With r2SCAN+rVV10//rev-vdW-DF2, we obtain for Ru(acac)2(CO)$_{2}$* → Ru(acac)(CO)$_{2}$* + acac* on Ru(0001)/Zn (15.7 Zn per nm²) (1.59 nm² cell, acac: acetylacetonate) (remark: the same calculation in rev-vdW-DF2 missed its lab check on clean surfaces' barriers; DFT didn't follow the whole path; it binds differently on the clean surface; the clean surface's value is doubtful) a transition-state destabilization relative to the clean surface, both energies referenced to the gas (positive = less stable) of 3.19 eV.

With optB88-vdW//rev-vdW-DF2, we obtain for the elementary step (CH3)2NNH2* → N(CH3)2* + NH2* over Mo(110) at a (Cp) precoverage of 2.3 per nm² (supercell area of 1.75 nm²) (remark: the same calculation in rev-vdW-DF2 missed its lab check on clean surfaces' barriers; the clean surface's cell may differ in width) a transition-state destabilization relative to the clean surface, both energies referenced to the gas (positive = less stable) of 0.48 eV.

Calculations on the reaction NiCp(NO)* → Ni(NO)* + (Cp)* on Si-terminated NiSi2(111) precovered with 5.2 I per nm² (1.15 nm² cell) with optB88-vdW//rev-vdW-DF2 (remark: the same calculation in rev-vdW-DF2 missed its lab check on clean surfaces' barriers; it binds differently on the clean surface) yield a transition-state destabilization relative to the clean surface, both energies referenced to the gas (positive = less stable) of 1.37 eV.

With r2SCAN+rVV10//rev-vdW-DF2, we obtain for the reaction Si2H6* → 2 SiH3* on Co/Si-terminated CoSi(100) precovered with 13.7 Si per nm² (1.17 nm² cell) (remark: the same calculation in rev-vdW-DF2 missed its lab check on clean surfaces' barriers; the slab's lower magnetic state isn't used; it binds differently on the clean surface) a transition-state destabilization relative to the clean surface, both energies referenced to the gas (positive = less stable) of 2.63 eV.

With RPBE//rev-vdW-DF2, we obtain for the surface reaction N$_{2}$H$_{4}$(ads) → NH$_{2}$NH(ads) + H(ads) on Cp-covered Ir(111) (1.9 Cp nm⁻²) (1.61 nm² cell) (remark: the layer has a lower arrangement that the search missed; the clean surface's cell may differ in width) a transition-state destabilization relative to the clean surface, both energies referenced to the gas (positive = less stable) of 0.56 eV.

With optB88-vdW//rev-vdW-DF2, we obtain for the reaction Si3H8* → SiH3SiH2SiH2* + H* on Si-terminated IrSi(011) (axes b < a < c) precovered with 5.1 F per nm² (1.57 nm² cell) (remark: the same calculation in rev-vdW-DF2 missed its lab check on clean surfaces' barriers; the clean surface's value is doubtful) a transition-state destabilization relative to the clean surface, both energies referenced to the gas (positive = less stable) of -0.22 eV.

Calculations on the reaction CH3CH2I* → C2H5* + I* on Rh(111) precovered with 2.5 Me-amd per nm² (1.57 nm² cell, Me-amd: N,N'-dimethylacetamidinate) with optB88-vdW//rev-vdW-DF2 (remark: the same calculation in rev-vdW-DF2 missed its lab check on clean surfaces' barriers; the clean surface's cell may differ in width) yield a transition-state destabilization relative to the clean surface, both energies referenced to the gas (positive = less stable) of 0.21 eV.

Calculations on Ni(iPr-amd)2* → Ni(CH$_{3}$CH(CH$_{3}$)NC(CH$_{3}$)NC(CH$_{3}$)CH$_{3}$)(iPr-amd)* + H* on Al/Ni-terminated NiAl(110) with 7.3 CH$_{3}$ per nm² preadsorbed (1.64 nm² cell, iPr-amd: N,N'-diisopropylacetamidinate) with optB88-vdW//rev-vdW-DF2 (remark: the same calculation in rev-vdW-DF2 missed its lab check on clean surfaces' barriers; it binds differently on the clean surface) yield a transition-state destabilization relative to the clean surface, both energies referenced to the gas (positive = less stable) of 1.01 eV.

With r2SCAN+rVV10//rev-vdW-DF2, we obtain for the reaction AlH3(N(CH3)3)* → AlH2(N(CH3)3)* + H* on Al-terminated RuAl(100) precovered with 1.9 dmbd per nm² (1.61 nm² cell, dmbd: 2,3-dimethylbutadiene) (remark: the same calculation in rev-vdW-DF2 missed its lab check on clean surfaces' barriers; the clean surface's cell may differ in width) a transition-state destabilization relative to the clean surface, both energies referenced to the gas (positive = less stable) of 0.36 eV.

Calculations on the reaction Mo((CH3)3CN)2(N(CH3)2)2* → Mo(CH3C(CH2)(CH3)N)((CH3)3CN)(N(CH3)2)2* + H* on Si-terminated tetragonal MoSi2(112) precovered with 4.8 CH3 per nm² (1.65 nm² cell) with rev-vdW-DF2 (remark: this method missed its lab check on clean surfaces' barriers; the surface itself rearranges; the layer rearranges into a higher form than its reference, and a lower one may exist; it binds differently on the clean surface) yield a transition-state destabilization relative to the clean surface, both energies referenced to the gas (positive = less stable) of 3.18 eV.